DFT results

formula  symmetry  case  method  remark  result
a-SiO2 with a surface OH coverage of 4.1 per nm²  -  reaction O-H* + RuO4 → O-RuO3(OH)* at a full inhibitor layer of 2,2,6,6-tetramethyl-3,5-heptanedione (enol) (bound by Hthd + OH* → C11H19O2* + H2O; 1.4 per nm²), 1.45 nm² cell  optB88-vdW//r²SCAN+rVV10  not checked against measurements; one patch of a glass that a learned potential made; the reference layer relaxed to a lower form; the slab has a lower form  apparent barrier (transition state vs. separated reactants) 0.88 eV; ΔE‡ (from the adsorbed state) 1.42 eV; ETS(inhibited) − ETS(uninhibited), each at its best site 0.35 eV; reaction energy to the adsorbed products, relative to the separated reactants 0.49 eV
RuSn2  I4/mcm  r2SCAN structure  HSE06 hybrid DFT  -  Fermi velocity averaged over the Fermi surface 8.25 ×10⁵ m/s
CuAl2  I4/mcm  interstitial F, under 1 bar of F2, if no compound forms  RPBE on rescaled r²SCAN geometries  not checked against measurements; beyond the dilute limit, so only a formal value  log10 of the fluorine solubility (atoms per host atom) at 100 °C 31.0; log10 of the fluorine solubility (atoms per host atom) at 400 °C 15.2; log10 of the fluorine solubility (atoms per host atom) at 800 °C 7.9
the reaction NH3* + Cl* → NH2* + HCl* on Si-terminated tetragonal MoSi2(112)  -  -  harmonic transition-state theory on rev-vdW-DF2  this method missed its lab check on barriers; a lower minimum lies just before the saddle  log10 of the site-normalized forward rate constant in s⁻¹ at unit coverages, 200 °C 2.8; log10 of the site-normalized forward rate constant in s⁻¹ at unit coverages, 300 °C 4.8; log10 of the site-normalized forward rate constant in s⁻¹ at unit coverages, 400 °C 6.2
the second intermediate in the aqueous cleavage of the Si-N bond of Si(OSiH3)2(OH)-NHSiH3 (a cluster model of silicon oxynitride) by OH⁻  -  3 further explicit waters, etchant at 1 mol/L, associative path; at this point: adduct  B3LYP-D4/C-PCM  -  Si–N(leaving group) distance 2.067 Å
Mo(NMe2)4 adsorbed on Ru(0001), with a full layer of H in fcc hollows  -  coverage 0.99 per nm², intact  rev-vdW-DF2  not checked against measurements; at best metastable, as a reacted form is lower in r2SCAN+rVV10  Ead (negative values indicate attraction to the surface) -1.28 eV
bare Rh(111) slab  -  C atom (bonded to 3 H and N; one of 8 alike) of intact adsorbed Hf(NMe2)4, coverage 1.01 per nm²  RPBE ΔSCF on r²SCAN+rVV10 geometries  its lab check passed, but had no case like this  C 1s BE (vs. EF, one-point calibration to experiment) 285.34 eV
clean surface of InGaZnO4 in the amorphous phase  -  In atom (bonded to 3 Cl, and to 2 O of the surface) of intact adsorbed InCl3, coverage 0.86 per nm²  PBEsol ΔSCF on r²SCAN+rVV10 geometries  not checked against measurements; one small patch, and a learned potential made the glass  indium 3d5/2 core-electron binding energy shift (ΔCEBE) from In bonded to 3 Cl in gaseous InCl3 -2.16 eV
Si0.5Ge0.5(100)-p(2×2) (bare surface, buckled dimers)  -  GeCl4 adsorbed, 1.22 nm² cell  r²SCAN+rVV10  not checked against measurements; one random arrangement of the alloy  molecular adsorption energy (negative if bound) -0.48 eV
diamond cubic Si  Fd-3m  Al on Si's site next to interstitial C, charge 0, spin 1/2, about C2v symmetry, nucleus: Si with 4 Si at 2.35 to 2.36 Å, 8.95 Å from the atom with the most spin, mean of 4 alike  r²SCAN on HSE06 geometries  rough, as it's sensitive to the k-mesh; the isotropic part lacks core polarization  isotropic part of the ²⁹Si hyperfine tensor -5.01 MHz; ²⁹Si anisotropic hyperfine parameter b (with A∥ = a + 2b) -0.25 MHz
W(110) (clean surface)  -  inhibitor layer of octylphosphonic acid (bound by OctPO3H2 → PC8H18O3* + ½ H2), 1.48 nm² cell  RPBE//r²SCAN+rVV10  r2SCAN+rVV10 missed its lab check on layers' densities and losses; its electronic state is in doubt  saturation packing density, limited by available sites or by a loss of over 2.0 eV in energy gain relative to the first molecule 4.7 molecules per nm²
SiH3(NiPr2) on bare θ-TaN(0001) with an Ta outermost layer  -  coverage 1.12 per nm², reacted: split into SiC6H16N (on Ta) and H (on Ta), 1 Si-H bond opened  vdW-DF2  the same calculation in r2SCAN+rVV10 missed its lab check; the surface is metastable, as it has a lower form; other products may be lower  reactive adsorption energy E_ads vs. gas-phase adsorbate (more negative = stronger binding) -3.26 eV
Mg/Ta co-substituted AlN in the layered hexagonal phase, kept flat, with cation-site fractions of 25% and 12.5%, respectively  -  clamped to the wurtzite phase's (0001) plane at +3% biaxial strain, one quasi-random Al30Mg12Ta6N48 cell  r²SCAN+rVV10  -  effective coordination number (ECN) of Al 4.2; average bond length lav of Al 1.918 Å; effective coordination number (ECN) of Ta 4.5; average bond length lav of Ta 1.984 Å; effective coordination number (ECN) of Mg 4.5; average bond length lav of Mg 2.044 Å
Pca2₁ Hf0.5Zr0.5O2 with 6.25% Si on the cation sites  -  stress-free, one quasi-random Hf15Zr15Si2O64 cell  r2SCAN meta-GGA  not checked against measurements  lattice parameter a 5.320 Å; unit-cell edge b 5.034 Å; cell parameter c 5.057 Å
ZnO  P63mc  wurtzite structure, in tension along [10-10], other stresses relaxed  RPBE  -  true tensile stress at 1% strain 1.18 GPa; true tensile stress at 2.5% strain 2.97 GPa; true tensile stress at 5% strain 6.09 GPa; true tensile stress at 7.5% strain 9.18 GPa; true tensile stress at 10% strain 12.2 GPa; true tensile stress at 12.5% strain 15.0 GPa
dissociation of adsorbed CNH2 into adsorbed CNH and H on the Al/Rh-terminated RhAl(110) surface  -  -  rev-vdW-DF2  this method missed its lab check; a much lower path may exist  barrier height from the adsorbed reactant to the transition state 1.36 eV
elementary step chain-C6* → CCCC* + C2* over Mo(321)  -  chain-C6: a chain of bare carbon atoms  harmonic transition-state theory on RPBE//rev-vdW-DF2  further bonds break past the saddle  log10 of the rate constant of the forward reaction in s⁻¹ at 200 °C 8.3; log10 of the rate constant of the forward reaction in s⁻¹ at 300 °C 9.2; log10 of the rate constant of the forward reaction in s⁻¹ at 400 °C 9.8; log10 of the reverse rate constant in s⁻¹ at 300 °C, per site at unit coverages 3.0
α-TeO2  P41212  Zn on Te's site  r2SCAN meta-GGA  -  shortest Zn–O separation, defect charge 0 1.97 Å; off-centre displacement of the Zn atom at charge 0 0.40 Å; shortest Zn–O separation, defect charge -2 1.91 Å; off-centre displacement of the Zn atom at charge -2 0.46 Å
a-Ga-Zn-O (cation ratio Ga:Zn = 1:2)  -  Ga atom (neighbours O at 1.86, 1.89, 2.01 and 2.07 Å; nearest metal Zn at 2.84 Å; 1.97 Å from the defect) with the most spin in its sphere at an O vacancy (charge +1; the missing O was bonded to 1 Ga and 3 Zn; nearest metals Ga at 2.0 Å, Zn at 2.1 Å, Zn at 2.3 Å, Zn at 2.4 Å and Zn at 3.5 Å)  LAK on r²SCAN geometries  not checked against measurements; a learned potential made the glass; the isotropic part lacks core polarization; this form is never the stable one in HSE06  ⁶⁹Ga isotropic HFC constant 1530 MHz; smallest-magnitude principal value of the ⁶⁹Ga hyperfine tensor 1481 MHz; ⁶⁹Ga HFC tensor principal value of intermediate magnitude 1485 MHz; largest-magnitude principal component of the gallium-69 hyperfine interaction 1623 MHz
gaseous Al(EtCp)Me2  -  name: (ethylcyclopentadienyl)dimethylaluminium  ωB97X-D3(BJ)  -  shortest central atom–ligand distance d(Al–C) 1.970 Å; longest centre–ligand distance r_max(Al–C) 2.318 Å; carbon–aluminum–carbon angle 111 deg; smallest C-Al-EtCp angle 124 degrees; largest C-Al-EtCp angle 125 degrees
aqueous reaction of HF2⁻ and NH4⁺ with Si(NHSiH3)2F-NHSiH3 (a model cluster for Si3N4) that breaks the Si–N bond  -  3 further explicit waters, etchant at 1 mol/L, its parts already together, associative path  ωB97M-V/SMD//B3LYP-D4  this method missed its lab check  Gibbs free energy of association of the separated reactants into the reactant complex at 25 °C 29.5 kJ/mol; Gibbs energy of activation Δ‡G for TS1 measured from the isolated reactants (formation of the Si-F bond, 25 °C) 49.1 kJ/mol; G_rel of the 1st intermediate (adduct, T = 25 °C, referenced to separated reactants) 16.7 kJ/mol; free energy of the second transition state (2 hydrogen transfers) with respect to the isolated reactants at 25 °C 29.0 kJ/mol; second-intermediate free energy referenced to the free reactants (adduct, 25 °C) -0.6 kJ/mol; free energy of the third transition state (Si-N bond breaking) with respect to the isolated reactants at 25 °C 18.7 kJ/mol
CH3NCCH/RuAl(100) (Al-terminated)  -  -  rev-vdW-DF2  -  net Bader charge of the adsorbate -2.31 e; work function change upon adsorption at one adsorbate per 1.07 nm² -0.07 eV; ω_max of the adsorbate (harmonic) 2997 cm^-1
defect pyrochlore CdTiO3  -  stress-free, space group Fd-3m  HSE06 on r²SCAN+rVV10 geometries  not checked against measurements; the defect-pyrochlore cell is probably only metastable; the defect-pyrochlore cell's phonons weren't tested  calculated Eg 0.73 eV
O at the coincidence interface of Mo(110) with N-terminated WC-type TaN(0001)  -  one solute atom per 1.05 nm², matched at 15:14 surface cells, rotated by 0.4°, TaN strained by 1.4% and -0.7%  r2SCAN meta-GGA  not checked against measurements; an idealized interface, with no sites tried inside the TaN; the fracture surfaces are metastable; the host has moments that may be an artifact  free-surface segregation energy (interstitial, bulk Mo reference, solute on the TaN fracture face, negative = binding) -3.39 eV